Calculated properties

Task: estimate the GAM result for CsK3S2 in P-4m2.
Answer: harmonic average of the effective mass of holes over crystal directions 2.559 mₑ, Hill shear modulus 6.36 GPa, E_VRH 16.93 GPa, elastic modulus C11 25.86 GPa and elastic modulus C12 14.49 GPa

Task: estimate the r2SCAN result for CsRb3S2 in P-4m2, No. 115.
Answer: harmonic average of the effective mass of holes over crystal directions 2.374 mₑ

Task: estimate the HSE12 result for Zn2PbO4 in Fd-3m, No. 227 (remark: doubtful).
Answer: harmonic average of the effective mass of holes over crystal directions 1.863 mₑ

Q: What does PBEsol give for In3Al3P5Bi in Cm?
A: The harmonic average of the effective mass of holes over crystal directions is 0.176 mₑ, the Hill shear modulus is 32.43 GPa, the E_VRH is 83.77 GPa, the Voigt-Reuss-Hill Poisson ratio ν_VRH is 0.292 and the polycrystalline longitudinal elastic wave velocity v_l is 4.969 km s⁻¹.

Q: What does PBEsol give for LaYIn2O6 in Pmn21, No. 31?
A: The harmonic average of the effective mass of holes over crystal directions is 1.103 mₑ, the Hill shear modulus is 58.99 GPa, the E_VRH is 157.2 GPa, the Γ-point frequency of the computational cell's topmost phonon branch is 598.7 cm⁻¹, the ΔH_mix relative to LaInO3 (Pnma) and YInO3 (Pnma) is 2.820 meV/atom and the Voigt-Reuss-Hill Poisson ratio ν_VRH is 0.332.

Task: estimate the BEEF-vdW result for In4AlP5 in R3m, No. 160.
Answer: harmonic average of the effective mass of holes over crystal directions 0.170 mₑ

Task: estimate the r2SCAN result for AlSb3S2Se4 in Cm, No. 8 (remark: doubtful).
Answer: harmonic average of the effective mass of holes over crystal directions 0.740 mₑ

Task: estimate the mTASK result for ZnHgGe2O6 in R3, No. 146.
Answer: harmonic average of the effective mass of holes over crystal directions 1.478 mₑ

Task: estimate the PBEsol result for Tl2PtBr2Cl4 in I4/mmm, No. 139.
Answer: harmonic average of the effective mass of holes over crystal directions 1.008 mₑ and Γ-point frequency of the computational cell's topmost phonon branch 336.2 cm⁻¹

Task: estimate the PBEsol result for LaLuS2F2 in C2/m.
Answer: harmonic average of the effective mass of holes over crystal directions 0.515 mₑ, Hill shear modulus 42.66 GPa, E_VRH 112.2 GPa, Γ-point frequency of the computational cell's topmost phonon branch 387.6 cm⁻¹, Voigt-Reuss-Hill Poisson ratio ν_VRH 0.315 and polycrystalline longitudinal elastic wave velocity v_l 4.870 km s⁻¹

Q: What does TASK give for HgZn5Se6 in P3m1, No. 156?
A: The harmonic average of the effective mass of holes over crystal directions is 0.475 mₑ.

Q: What does PBEsol give for KBiSn2O6 in P4mm, No. 99 (remark: doubtful)?
A: The harmonic average of the effective mass of holes over crystal directions is 1.855 mₑ.

Q: What does r2SCAN give for K2AcScSe4 in P2/m?
A: The harmonic average of the effective mass of holes over crystal directions is 0.529 mₑ.

Q: What does LDA give for Zn2Ge2P3Sb in C2, No. 5?
A: The harmonic average of the effective mass of holes over crystal directions is 0.142 mₑ.

Task: estimate the vdW-DF3-opt1 result for BeZnS2 in Pmc21.
Answer: harmonic average of the effective mass of holes over crystal directions 0.573 mₑ

Task: estimate the rev-vdW-DF2 result for PbCd2SeS2 in Cm, No. 8.
Answer: harmonic average of the effective mass of holes over crystal directions 1.196 mₑ